Simulation summary

We ran r2SCAN on ScAu₈Ag₂ (C2/m, #12) and found that its density of electronic states g(E) within roughly 0.4 eV on either side of the Fermi level is 0.272 states/eV per atom.
We ran HSE12s on Ti substituting for Zr (6-fold site) in Zr10FeSb5 (C2) (1 in 20) and found that its density of electronic states g(E) within roughly 0.4 eV on either side of the Fermi level is 0.540 states/eV per atom and its maximum spin magnetic moment on a single atom is 3.454 μB.
We ran r2SCAN on a neutral vacant Ca site (VCa) (5-fold site) in Ca₂MnGe₂ (C2/m, #12) (30-atom cell) and found that its density of electronic states g(E) within roughly 0.4 eV on either side of the Fermi level is 0.275 states/eV per atom, its DOS spin polarization near E_F is 5.10 %, its M_tot per cell is 0.102 μB and its maximum spin magnetic moment on a single atom is 4.046 μB.
We ran r²SCAN+rVV10 on enargite-type Cu₃SbS₄ and found that its density of electronic states g(E) within roughly 0.4 eV on either side of the Fermi level is 0.206 states/eV per atom.
When a neutral Al antisite on the Hf site (AlHf) in ordered HfGa₀.₅Al₁.₅ (R3̄m, #166) (24-atom cell) is calculated with r²SCAN+SOC, the density of electronic states g(E) within roughly 0.4 eV on either side of the Fermi level is 0.348 states/eV per atom.
We ran vdW-DF-cx on Ta₂W₃S₅Se₅ (Cm, #8) and found that its density of electronic states g(E) within roughly 0.4 eV on either side of the Fermi level is 0.252 states/eV per atom.
We ran AM05 on a Fe atom occupying an Au lattice site (FeAu) in AuAl (Pnma, #62) (25% Fe) and found that its density of electronic states g(E) within roughly 0.4 eV on either side of the Fermi level is 0.470 states/eV per atom, its DOS spin polarization near E_F is -44.99 %, its M_tot per cell is 1.5 μB and its maximum spin magnetic moment on a single atom is 1.740 μB.
We ran rVV10 on HfPtAl (P6̄2c, #190) and found that its density of electronic states g(E) within roughly 0.4 eV on either side of the Fermi level is 0.419 states/eV per atom.